With PBEsol on r²SCAN geometries, we obtain for H on O's site (1.0 Å outside the electrode's outer plane; nearest its centre are H at 0.0 Å, Mo at 1.9 Å and Mo at 2.0 Å) in a stack of Mo(110)/a-Al$_2$O$_3$/Mo(110) (+6.2 O/nm²) (remark: atoms' shifts narrowly missed their lab check; one small model of the interface; the stack has a lower, rebuilt form) a defect-induced initial-state Mo 3d core-level shift for one atom 3.3 Å from the defect center of 0.00 eV, a defect-induced initial-state Al 2p core-level shift for one atom 3.4 Å from the defect center of 0.07 eV, a defect-induced initial-state Mo 3d core-level shift for one atom 3.6 Å from the defect center of -0.01 eV and a defect-induced initial-state O 1s core-level shift for one atom 3.6 Å from the defect center of -0.02 eV.